crystal	system	method	remark	result
β-Si3N4(10-10) slab terminated by 4.5 NH2 and 4.5 NH per square nanometer of surface	Cl atom (bonded to Zr; accepting an H bond from N; one of 2 alike) of intact adsorbed ZrCl4, adsorbed at an areal density of 0.76/nm²	PBEsol ΔSCF on r2SCAN+rVV10 geometries	its lab check passed, but had no case like this	BE(Cl 2p3/2) relative to E_vac of the surface prior to adsorption (single-line experimental calibration) 202.75 eV
hydroxylated (-111) face of monoclinic-phase HfO2 bearing 2.3 terminal and 2.3 bridging OH groups per square nanometer	Cl atom (bonded to S, and to Hf of the surface) of intact adsorbed SOCl2, adsorbed at an areal density of 0.76/nm²	HSE06 ΔSCF on r2SCAN+rVV10 geometries	its lab check passed, but had no case like this; partly dissociated, with a bond stretched by over 18%; at best metastable, as a reacted form is lower	BE(Cl 2p3/2) relative to E_vac of the surface prior to adsorption (single-line experimental calibration) 203.40 eV
hydroxyl-terminated wurtzite ZnO(0001) with bridging OH at a surface density of 5.6 nm⁻²	Cl atom (in AlCl2; bonded to Al) of reacted AlCl3 (split into AlCl2 (on O and Zn) and Cl (on Zn)), adsorbed at an areal density of 0.92/nm²	PBEsol ΔSCF on r2SCAN+rVV10 geometries	its lab check passed, but had no case like this; the slab has an unscreened polarization field; the slab's own field lowers the top's lines by roughly 0.2 eV against the substrate's; other products may be lower	BE(Cl 2p3/2) relative to E_vac of the surface prior to adsorption (single-line experimental calibration) 202.40 eV
adsorbate-free Ir (111) facet	Cl atom (in Cl3Mo; bonded to Mo) of the adsorbed product of the step MoCl4* → MoCl3* + Cl* (earlier: MoCl5 dissociates at its bond to Cl), adsorbed at an areal density of 0.98/nm²	RPBE ΔSCF on r2SCAN+rVV10 geometries	its lab check passed, but had no case like this; the product may have lower forms; a charge-transfer final state, so the main line may lie higher	Cl 2p3/2 BE (vs. EF, one-point calibration to experiment) 197.48 eV
α-cristobalite SiO2(101) with 4.9 Q³ silanols/nm²	Cl atom (bonded to 2 Al) of intact adsorbed [AlMe2Cl]2, adsorbed at an areal density of 0.61/nm²	HSE06 ΔSCF on r2SCAN+rVV10 geometries	its lab check passed, but had no case like this; partly dissociated, with a bond stretched by over 18%	BE(Cl 2p3/2) relative to E_vac of the surface prior to adsorption (single-line experimental calibration) 205.25 eV